DFT results

## In₂AgPdBa [#107]
DFT (PBE) results
density of states within about 0.2 eV of the Fermi level: 0.588 states/eV per atom